We ran r²SCAN+U on MgMoF6 in R-3, #148 and found that its cell volume per atom is 13.3 Å^3/atom. We ran DFT-r2SCAN on CoNiAl2 in P4/mmm, #123 and found that its ρ is 6.11 g/cm^3, its energy above the convex hull of competing phases is -11 meV atom⁻¹, its cohesion energy is 4.76 eV atom⁻¹ and its density of states at the Fermi level is 0.25 per eV per atom. We ran DFT-r2SCAN on KMn2PS in I4mm and found that its ρ is 3.22 g/cm^3 and its cohesion energy is 3.70 eV atom⁻¹. We ran DFT-r2SCAN on Li2ClF in R-3m, #166 and found that its net magnetic moment μ is 0.00 μB/atom.